Crystal, Space group, System, Theory, Remark, Result
C, "Fd3̄m, No. 227", "complex of substitutional Sn and a C interstitial (Sn_C–Cᵢ), defect charge +1, Cs point symmetry", r2SCAN, "the defect has a further local mode, which wasn't calculated", mean distance from C to 2 C neighbours (for the defect's C) 1.326 Å; net spin moment 1 μB
4H-SiC, -, "complex of vanadium at the Si position and a C interstitial, 4H structure, net charge +3, Cs-symmetric geometry", HSE06 at r2SCAN's lattice, -, mean distance from C to 2 C neighbours (for the defect's C) 1.407 Å